First-principles data

Calculations on tetragonal TaFeGa₅ (P4/mmm) with PBEsol yield a 589 nm reflectivity of 52.99 %, a real part of the complex refractive index at 589 nm of 3.292, an extinction coefficient κ (λ = 589 nm) of 3.097, a real part of the complex refractive index at 193 nm of 1.267 and an extinction coefficient κ (λ = 193 nm) of 3.105.
With r2SCAN, we obtain for cubic VMo₃ (Fm3̄m) (2.5 GPa) a 589 nm reflectivity of 59.67 %, a real part of the complex refractive index at 589 nm of 3.783, an extinction coefficient κ (λ = 589 nm) of 3.826, a real part of the complex refractive index at 193 nm of 0.831 and an extinction coefficient κ (λ = 193 nm) of 3.237.
With GAM, we obtain for cubic NbPt (Pm3̄m) a 589 nm reflectivity of 49.74 %, a real part of the complex refractive index at 589 nm of 1.421, an extinction coefficient κ (λ = 589 nm) of 2.334, a real part of the complex refractive index at 193 nm of 1.188 and an extinction coefficient κ (λ = 193 nm) of 2.286.
Calculations on orthorhombic IrSbTe (Pmn2₁) with PBEsol yield a 589 nm reflectivity of 49.92 %, a real part of the complex refractive index at 589 nm of 5.079, an extinction coefficient κ (λ = 589 nm) of 1.902, a real part of the complex refractive index at 193 nm of 1.520 and an extinction coefficient κ (λ = 193 nm) of 2.471.